Simulation summary

Calculations on Li2PbNAs [P4/mmm, tetragonal] (biaxial ε∥ = -0.5%, (001) plane) with GGA-PBE yield a strain normal to the (001) plane of 0.242 %.